DFT results

amorphous In-Ga-Zn-O (In:Ga:Zn = 1:1:2), Zn atom (bonded to 3 O; to 4 O without the defect; 1.74 Å from the defect) at an O vacancy (charge 0; the missing O was bonded to 1 Ga and 3 Zn; nearest metals Ga at 1.4 Å, Zn at 1.7 Å, Zn at 2.0 Å, Zn at 2.2 Å and In at 2.9 Å)
functional: r2SCAN meta-GGA
remark: such values missed their lab check; a learned potential made the glass
⁶⁷Zn C_Q: 7.0 MHz
asymmetry parameter of the nuclear quadrupole interaction: 0.40

Mo(110), with half a layer of O in threefold hollows (2×1), C atom (in CO; bonded to O, and to 3 Mo of the surface) of reacted W(CO)6 (split into C5O5W (on Mo and O) and CO (on Mo)), coverage 0.89 per nm²
functional: PBEsol ΔSCF on r²SCAN+rVV10 geometries
remark: its lab check passed, but had no case like this; other products may be lower
E_B(C 1s) (E_F = 0, calibrated to one experimental line): 285.25 eV

wurtzite GaN with Sc on 33.3% of the cation sites, (0001) film at -1% biaxial strain, one quasi-random Ga32Sc16N48 cell
functional: r²SCAN+rVV10
remark: not checked against measurements
electromechanical coupling factor kt²: 6.5 %

zinc-blende SiGe [F-43m], Co on Si's site, an ordered alloy, in its lowest form at each charge
functional: DD-r²SCAN
remark: not checked against measurements
(-1/-2) double acceptor level above the valence band: 0.65 eV
pressure coefficient of the (-1/-2) charge transition level with respect to the valence band edge: 13 meV/GPa
pressure coefficient of E_C − ε(-1/-2): -30 meV/GPa

TiCl4 adsorbate on a GaN(10-10) slab whose top Ga each carry one F and whose top N each carry one H, coverage 1.01 per nm², reacted: split into TiFCl3 (with F from the surface, on F) and Cl (on Ga), 1 Ti-Cl bond opened
functional: rev-vdW-DF2//r²SCAN+rVV10
remark: not checked against measurements; other products may be lower
reactive chemisorption energy, gas-phase reference (negative = exothermic): -1.36 eV

Fe(CO)4(OH2)⁺ → Fe(CO)3(OH2)⁺ + CO (gas phase)
functional: ωB97M-V//ωB97X-D3(BJ)
remark: not checked against measurements; far from the other functionals; the double hybrid and the other functionals disagree; a ground state's spin is unsure
0 K dissociation energy: 0.49 eV

SiH4 adsorbed on Si-terminated TiSi(210) (axes b < c < a)
functional: rev-vdW-DF2
adsorption-induced change in zero-point energy: 0.05 eV
Bader charge on the adsorbate (net): -0.50 e
ΔΦ (after minus before adsorption) at one adsorbate per 0.97 nm²: 0.15 eV
highest-frequency harmonic mode of the adsorbate: 2105 cm⁻¹

cubic magnesium oxide [Fm-3m], aluminum-hydrogen pair (Al(Mg)–H(i)), in its lowest form at each charge
functional: DD-r²SCAN
remark: not checked against measurements
P_min (q = 0), lowest principal value of the elastic dipole tensor P_ij (P > 0 for expansion): 4.2 eV
P_2 (q = 0), elastic dipole tensor eigenvalue with P_1 ≤ P_2 ≤ P_3 (positive for expansion): 5.8 eV
P_1 in the 0 charge state (elastic dipole principal values ordered P_1 ≥ P_2 ≥ P_3, positive for dilatation of the crystal): 12.0 eV

amorphous In-Zn mixed oxide with a molar In-to-Zn ratio of 2:1, O atom (of a hydroxyl; neighbours In at 2.16 Å (which has 6 O), In at 2.30 Å (6 O); H at 0.984 Å; 0.98 Å from the defect) at interstitial H (charge -1; as a hydroxyl; nearest metals Zn at 2.2 Å, In at 2.6 Å, Zn at 2.9 Å, In at 3.1 Å and In at 3.1 Å)
functional: HSE06 ΔSCF on r²SCAN geometries
remark: a learned potential made the glass; the structure isn't a minimum in HSE06; it may ionize in a larger cell; metals trap two of the electrons, and in HSE06 such forms are almost never as stable as charge +1; includes a lasting rearrangement of the glass; without the cell's charged background, about 0.2 eV higher per unit of positive charge
O 1s core-level binding energy shift relative to the O average in the defect-free film: 1.17 eV

a-Al2O3, reaction Al-O + HBr → Al-Br + H-O of one molecule with one Al-O bond, lowest found in a search over such bonds
functional: r²SCAN+rVV10
remark: this method missed its lab check on reaction energies; a learned potential made the glass; the search is unsure in glasses with a metal; the attacked bond doesn't fully break
E(product) − E(empty glass) − E(free molecule): -0.29 eV

the gas-phase dissociation TiOBr → TiBr + O
functional: r²SCAN-D4//ωB97X-D3(BJ)
remark: not checked against measurements
BDE at 0 K: 7.08 eV

hexafluorobutadiene adsorbed on Si(110), with one H on each top Si atom, coverage 0.80 per nm², intact
functional: r²SCAN+rVV10
shortest nonbonded C···H distance between adsorbate C and surface H: 2.75 Å